DFT results

PBEsol+DMFT run on monoclinic Cr2AlGaS6 (Cm) finished: maximum long-time d-shell magnetic moment in the paramagnetic phase = 3.126 Bohr magnetons, largest instantaneous d-shell moment m_inst = 3.331 Bohr magnetons